Calculated properties

According to DFT (r2SCAN), Ge substituting for P in In4NPAs2 (Pmm2) (1 in 4) has a substitutional energy of 1.5 eV.
At the DFT (PBEsol) level, Ga_Al in delafossite copper aluminum dioxide (R-3m, No. 166) (1 in 7) shows a substitutional energy of 3.0 eV.
At the DFT (PBEsol) level, the Cu2Na2S4Zr (010) surface (C2/m, No. 12) (3.7 Å film) shows a VBM depth below vacuum of 5.0 eV.
At the DFT (r2SCAN) level, Y_Ba (site 1 of 2) in Ba2O3Zn (C2/c, No. 15) (1 in 8) shows a calculated widest band gap in the vicinity of the Fermi level of 2.607 eV and a calculated energy gap between occupied and unoccupied states of 0.000 eV.
At the DFT (r2SCAN) level, CdRb2SnTe4 (I-42m, No. 121) shows a formation energy per atom of -0.8 eV atom⁻¹.
At the rMS-RPBEl level, Cs3GaO6Tl2 (C2/m, No. 12) (remark: doubtful) shows a directionally averaged hole effective mass (harmonic mean) of 1.661 m0.
According to DFT (PBEsol), Ti5V3N2 (I4/mmm) has a mass per unit volume of 5.303 g/cc, an average nearest-neighbour interatomic distance of 2.173 angstrom, a lattice parameter a of 5.751 angstrom, a c-axis lattice parameter of 7.957 angstrom, a Ti–neighbour distance averaged over the 2 closest atoms of 2.030 angstrom and a V–neighbour distance averaged over the 2 closest atoms of 2.551 angstrom.
At the PET-OMat-S (machine-learned potential) level, In2GaAlTe4 (C2) (remark: without LO-TO splitting) shows a highest-frequency Γ mode without LO–TO splitting of 304 cm⁻¹.
At the DFT (LDA) level, the (11-20) surface of ScZrCu4Ga2 (P-6m2) (4.2 Å film) shows a calculated energy band gap of 0.0 eV.
According to MACE-MPA-0 (machine-learned potential), AgHfZr (P4/nmm, No. 129) (remark: doubtful: it relaxed to a cell whose proportions differ from the given one's by over 8%) has a bulk elastic modulus of 103 GPa.
According to DFT (r2SCAN), ordered Ba0.75Sr0.25LaNSe (P1, No. 1) has an average Sr nearest-neighbor distance of 2.677 angstrom.
According to r2SCAN+D3(BJ)-ATM, the CN2O3Ti6 (100) surface (C2/m, No. 12) (6.4 Å film) has a γ_surf of 1.7 J m⁻².